Computed values

| formula | symmetry | case | theory | remark | result |
|---|---|---|---|---|---|
| (101) surface of α-cristobalite SiO₂ with a single-silanol density of 4.9 nm⁻² | - | O atom (in C4H10AlO3; bonded to H and O; donating an H bond to O) of the adsorbed product of the step O-AlEt2* + O3 → O-AlEt(CH2CH2-OOOH)* (earlier: AlEt3 monomer binds at O-H and loses Et as C2H6), coverage 0.61 per nm² | HSE06 ΔSCF on r2SCAN+rVV10 geometries | not checked against measurements; the product may have lower forms; less sure, as electrons probably drifted into a level that the hole pulls down | chemical shift ΔEb of the oxygen 1s binding energy relative to oxygen bonded to oxygen in O₃ vapour -2.66 eV |
| non-crystalline In–Ga–Zn oxide with [In]:[Ga]:[Zn] = 1:3:6 | - | O atom (bonded to 4 Zn; 2.98 Å from the defect) at an O vacancy (charge +2; the missing O was bonded to 2 Ga and 2 Zn; nearest metals Zn at 2.1 Å, Ga at 2.5 Å, Zn at 2.5 Å, Ga at 3.3 Å and Ga at 3.3 Å) | r2SCAN | such values missed their lab check; a learned potential made the glass; includes a lasting rearrangement of the glass | NQCC C_Q for ¹⁷O -2.41 MHz; quadrupole asymmetry parameter η 0.80 |
| monoclinic ZrO2 | P21/c | Au on Zr's site, charge -1, atom: Au with 4 O at 1.96 to 2.03 Å, part of the defect | PBEsol ΔSCF on r2SCAN geometries | such values missed their lab check, which had only other elements; the frozen core may make Au's shifts too large | Au 4f core-level binding energy shift relative to substitutional Au on the Zr site in charge state -3 2.41 eV |
| clean β-Mo₂N-structure W₂N(001), tetragonal phase | - | ordered monolayer of the amine C18H39N (R-NH2 → RNH2*, R = octadecyl), 5.46 molecules per nm², 1 per cell | rev-vdW-DF2 | this kind of calculation missed its lab check | monolayer thickness (top atom of the uncoated surface to top atom of the molecules, excluding H) 23.2 Å |
| Al on Ga's site with added H near the interface of amorphous Al2O3 on β-Ga2O3(-201) | - | 2.3 Å into the β-Ga2O3 from interface 1 | HSE06 | one site in one model; shallow levels aren't counted; its depth differs with its charge | stable charge across the gap of β-Ga2O3 1 e |
| decomposition of Al(C2H5)2(Cp)* into Al(C₂H₅)₂* and (Cp)* on Al/Ru-terminated RuAl(110) | - | - | harmonic transition-state theory on r2SCAN+rVV10//rev-vdW-DF2 | the same calculation in rev-vdW-DF2 missed its lab check on barriers; the slab's lower magnetic state isn't used | log10(k_rev/s⁻¹) at 300 °C, per site at unit coverages 7.3; log₁₀ of the surface reaction probability per collision from the gas phase at 300 °C 0.0 |
| single Ga adatom on one-layer MoTe₂ | - | - | HSE06//r2SCAN+rVV10 | the same calculation in r2SCAN+rVV10 missed its lab check on barriers | lowest-barrier direction's hop activation energy 0.385 eV |
| IrSi | Pnma | Br migration by the interstitial mechanism, at rest Br takes a site of Si and pushes that atom out, in the slowest direction, along [001] | RPBE + harmonic transition-state theory on rescaled r2SCAN geometries and vibrations | not checked against measurements; the lowest interstitial has a host atom off its site, which may take a high barrier to reach; the small cell strains the interstitial, raising its energy; the small cell strains the saddle, raising its energy; most of the impurity would be trapped at vacancies, so a measured diffusivity would be lower | log10 of the diffusion coefficient in m²/s at 100 °C -27.5; log10 of the diffusion coefficient in m²/s at 400 °C -18.4; log10 of the diffusion coefficient in m²/s at 800 °C -14.3; activation energy for diffusion from the Arrhenius slope at 400 °C 1.49 eV; log₁₀[D₀/(m² s⁻¹)] at 400 °C -7.3 |
| amorphous indium-gallium oxide (1:2 In:Ga) | - | Ga atom (bonded to 5 O; 2.36 Å from the defect) at an O vacancy holding two H (charge +2; as one H on metal and a hydroxyl; the missing O was bonded to 1 In and 2 Ga; nearest metals Ga at 1.9 Å, In at 2.2 Å, Ga at 2.5 Å, Ga at 2.8 Å and Ga at 3.6 Å) | r2SCAN | such values missed their lab check; a learned potential made the glass | C_Q (e²qQ/h) of ⁷¹Ga 11.3 MHz; quadrupole asymmetry parameter η 0.29 |
| nitrided SiO2 on the polar faces of 4H-SiC | - | O atom (bonded to 2 Si at 1.61 to 1.68 Å with an angle of 125°; 2.5 Å from the defect's centre; 0.9 Å into the amorphous SiO2 from the interface at the Si face (0001) of 4H-SiC) at an O vacancy with added H (charge +1; 0.8 Å into the amorphous SiO2 from the interface at the Si face (0001) of 4H-SiC) in a stack | r2SCAN ΔSCF on HSE06 geometries | atoms' shifts narrowly missed their lab check; one small model of the interface; a lower structure may be missing | O 1s binding energy shift relative to the average inside the defect-free amorphous SiO₂ 0.39 eV |
| amorphous HfO₂/amorphous Al₂O₃ heterostructure | - | O vacancy (charge +2; 5.1 Å into the amorphous HfO2 from the interface; nearest its centre are Hf at 2.4 Å, O at 2.4 Å and O at 2.5 Å) in a stack | PBEsol on HSE06 geometries | atoms' shifts narrowly missed their lab check; one small model of the interface; includes a wider rearrangement of the stack | initial-state ΔBE(Hf 4f) due to the defect (single atom, higher ΔBE of 2 site types 2.7 Å from defect center) 0.23 eV; initial-state contribution to the defect-induced O 1s binding-energy shift ΔEB of an individual atom 2.8 Å from the defect center (algebraically lower of 2 distinct shifts at that distance) 0.36 eV; initial-state ΔBE(O 1s) due to the defect (single atom, higher ΔBE of 2 site types 2.8 Å from defect center) 0.42 eV; defect-induced initial-state Hf 4f CLS of a single atom at 2.8 Å from the centre of the defect 0.16 eV; defect-induced initial-state O 1s CLS of a single atom at 2.9 Å from the centre of the defect 0.24 eV; defect-induced O 1s core-level binding energy shift (initial-state approximation, mean of 2 atoms at 3.1 Å from the defect centre) 0.31 eV |
| cubic In₂O₃ | - | Ti_In–Oᵢ complex, charge +2, spin 1/2, on the In site with 6 O at a mean 2.19 Å, about C1 symmetry, nucleus: O with 1 O at 1.31 Å, 1 Ti at 2.13 Å and 1 In at 2.27 Å, part of the defect and with the most spin | r2SCAN on HSE06 geometries | in a test radical the isotropic part was over 25% off the all-electron value | isotropic ¹⁷O HFCC -66.8 MHz; electron–nuclear dipolar coupling constant T for ¹⁷O (A∥ = A_iso + 2T) -87.7 MHz |
| surface reaction Mo(CO)₆* → Mo(CO)₅* + CO* over Si-terminated tetragonal MoSi₂(112) pre-covered by 19.4 Mo atoms per square nanometre | - | 1.65 nm² cell | harmonic transition-state theory on r2SCAN+rVV10//rev-vdW-DF2 | the same calculation in rev-vdW-DF2 missed its lab check on clean surfaces' barriers; an adsorbed state may be short-lived; only an estimate, as no saddle converged; may be too fast, as any rise to the separated fragments isn't counted | log10 of the forward rate coefficient in s⁻¹ at 200 °C 13.0; log10 of the forward rate coefficient in s⁻¹ at 300 °C 13.1; log10 of the forward rate coefficient in s⁻¹ at 400 °C 13.1 |
| Rh | Fm3̄m | pair of substitutional manganese atoms on the Rh sublattice, 108-site supercell, 4.65 Å apart, on lattice sites 4.66 Å apart, sharing 2 host neighbours, antiparallel moments | r2SCAN | - | relaxation volume difference ΔΩ_rel (pair minus sum of isolated defects) 0.0 Å^3; maximum displacement d_max of the host atoms 0.01 Å; Bader charge on Mn 0.89 e; shortest Mn-Rh interatomic distance 2.68 Å; offset Δr(Mn) from the lattice site 0.00 Å |
| amorphous gallium-zinc oxide (2:1 Ga:Zn) | - | O atom (neighbours Ga at 1.83 Å (which has 4 O), Ga at 1.88 Å (4 O), Zn at 2.06 Å (4 O); 2.06 Å from the defect) at an O vacancy (charge +2; the missing O was bonded to 3 Ga; nearest metals Ga at 2.1 Å, Ga at 2.1 Å, Ga at 2.6 Å, Ga at 2.8 Å and Zn at 2.9 Å), 1 eV broadening, energy scale calibrated to ZnO's measured peak | r2SCAN with a full core hole | not checked against measurements; a learned potential made the glass | O K-edge absorption cross section at the 1st of 2 peaks 1.15 Mb; maximum cross-section σ_max of O K-edge absorption peak 2 of 2 0.99 Mb |
| the gas-phase abstraction Nb(CH3)3Cl2 + NH2 → Nb(CH2)(CH3)2Cl2 + NH3 | - | - | ωB97X-D3(BJ) | - | reacting C-H bond length in reactant 1 1.10 Å; Mayer bond order of the first reactant's reacting carbon–hydrogen bond 0.92; Hirshfeld charge of Nb in the first reactant 0.79 e; q_Hirshfeld(C) at the reaction site in the first reactant -0.28 e |
| BAs | F-43m | under a constant hydrostatic tension of 2 GPa, in tension along [100], other stresses relaxed, stress and strain counted from the hydrostatic state | r2SCAN | - | true stress at 1% tensile strain 2.57 GPa; true stress at 2.5% tensile strain 6.41 GPa; true stress at 5% tensile strain 12.7 GPa; true stress at 7.5% tensile strain 18.7 GPa; true stress at 10% tensile strain 24.4 GPa; true stress at 12.5% tensile strain 29.7 GPa |
| hydroxylated α-Al₂O₃(0001) surface with 15.3 bridging OH groups per nm² | - | N atom (in a molecule with no bond to the surface; bonded to 2 C) of intact adsorbed 1,2,4-triazole, coverage 0.73 per nm² | PBEsol ΔSCF on r2SCAN+rVV10 geometries | - | N 1s BE (vs. E_vac of the adsorbate-free surface, one-point calibration to experiment) 403.71 eV |
| amorphous-phase Ta₃N₅ | - | reaction Ta-N + HCl → Ta-Cl + H-N of one molecule with one Ta-N bond, at one 2 Å bond picked for a low transition state, with the attacked Ta bonded to 5 N, and the leaving N to 3 Ta at angles of 113° and 137° to the bond, before the molecule comes | r2SCAN+rVV10 | a learned potential made the glass | attacked-Ta Bader charge 2.56 e; QTAIM charge of the leaving N atom -1.53 e |
| Ir(acac)3* ⟶ Ir(acac)2* + acac* over Ir(211) at an acac precoverage of 1.1 nm⁻² | - | 1.82 nm² cell, acac: acetylacetonate | optB88-vdW//rev-vdW-DF2 | the same calculation in rev-vdW-DF2 missed its lab check on clean surfaces' barriers; DFT didn't follow the whole path | reaction barrier measured from the adsorbed reactant 1.16 eV |
| amorphous-phase CaMgSi₂O₆ | - | reaction Mg-O + NH3 → Mg-NH2 + H-O of one molecule with one Mg-O bond, at one 1.97 Å bond picked for a low product, with the attacked Mg bonded to 4 O, and the leaving O to 1 Si and 2 Mg at angles of 112° and 125° to the bond | PBE0-D3(BJ) on r2SCAN+rVV10 geometries | not checked against measurements; a learned potential made the glass; other bonds change too; the search is unsure in glasses with a metal | initial-state energy (molecule next to the bond) referenced to the free gas and the bare glass -0.51 eV |
| V_OH defect (one H inside an O vacancy) in a-In-Hf-Zn-O with In:Hf:Zn = 3:1:2 | - | mean over sites | r2SCAN + transition-state theory | a learned potential made the glass; not checked against measurements | order of magnitude (log10) of the per-second rate of the lowest-barrier H hop among the metals at 100 °C, charge state +1 -2.5; order of magnitude (log10) of the per-second rate of the lowest-barrier H hop among the metals at 250 °C, charge state +1 2.0; order of magnitude (log10) of the per-second rate of the lowest-barrier H hop among the metals at 400 °C, charge state +1 4.5 |
| diffusion of the pair of substitutional Sb and a vacancy on Si sites along the Σ11 (113)[1-10] symmetric tilt grain boundary in fluorite NiSi2 | - | - | r2SCAN | not checked against measurements; may depend on the cell's width | defect formation energy at the boundary minus that of the same defect in bulk NiSi₂ -1.53 eV |
| SiCl₄* → SiCl₃* + Cl* on Si-terminated Mo₃Si(110) with 5.9 Si/nm² preadsorbed | - | 1.35 nm² cell | r2SCAN+rVV10//rev-vdW-DF2 | the same calculation in rev-vdW-DF2 missed its lab check on clean surfaces' barriers; the clean surface's value is doubtful; it binds differently on the clean surface | transition-state destabilization relative to the clean surface, both energies referenced to the gas (positive = less stable) 0.91 eV |